Task: estimate the GGA-PBEsol result for Hg2ZnSe2Te in Immm.
Answer: volume 22.7 Å³ per atom